Computed values

1. free-standing (001) slab of tetragonal (P42/nmc) ZrO2 with 6 cation layers, indexed on a 3.6 × 3.6 × 5.2 Å cell, at -3% biaxial strain, bare: HSE06 on r²SCAN+rVV10 geometries (remark: this method missed its lab check; the k-mesh can miss a band edge) ionization energy (IE) from the bulk VBM to the mean vacuum level of the two faces 8.86 eV
2. vacuum-separated Hf0.5Zr0.5O2 (101) slab containing 5 cation planes and constructed from the nonpolar orthorhombic structure (space group Pbcn), indexed on a 4.9 × 5.7 × 5.2 Å cell, Hf and Zr in alternate planes, bare: HSE06 on r²SCAN+rVV10 geometries (remark: not checked against measurements; it may have no barrier to the lower form; only metastable; the k-mesh can miss a band edge) ionization energy of the surface with the higher vacuum level 7.38 eV, depth of the valence band maximum below the lower of the two surface vacuum levels 6.99 eV, electron affinity of the surface with the higher vacuum level 2.12 eV, electron affinity χ at the face with the lower vacuum level 1.73 eV, computed bandgap (counting any surface states) 5.3 eV
3. free-standing HfO2 slab (parent phase: monoclinic P21/c, orientation: (011), cation layers: 8), with 3 × (O added as a peroxide) on each face per 37 Å² cell: r²SCAN+rVV10 (remark: the same calculation in HSE06 missed its lab check; the k-mesh can miss a band edge) ionization energy from the bulk VBM at the surface with the higher vacuum level 8.97 eV, ionization energy from the bulk VBM at the surface with the lower vacuum level 7.74 eV
4. free-standing wurtzite (P6_3mc) AlN(10-10) slab with 6 cation layers, 2×1 cell, with 1 NH3 taken up on each face per 31 Å² cell: one-shot HSE06 on r²SCAN+rVV10 orbitals and geometries (remark: not checked against measurements; sensitive to the arrangement of H; the k-mesh can miss a band edge) ionization energy averaged over both surfaces 4.77 eV, Eea averaged over the two sides 1.04 eV, computed bandgap (counting any surface states) 3.7 eV